Calculated properties

Compound  Space group  Case  Method  Density [g/cm³]  Cohesive energy [eV/atom]  States at Fermi level [per eV per atom]
Pd2Tl2Sn  P-3m1  no spin  r²SCAN+rVV10  11.53  3.65  0.367